B3LYP predicts that InAl2N3 (space group I-4m2) has a calculated energy band gap of 3.45 eV.

As measured, unstrained CdF2 (cubic fluorite, Fm-3m) has a band gap of 8.0 eV. GW (G₀W₀@PBE) predicts that cubic cadmium fluoride (+2.4% (001) biaxial strain) has a calculated energy band gap of 5.16 eV.

r2SCAN predicts that TaMo2CN2 (space group P3m1) has a bulk resistivity × MFP, c direction of 20.64 10⁻¹⁶ Ω m².

PBE0 predicts that Sc2AlN3 (space group P-3m1) has a calculated energy band gap of 2.14 eV.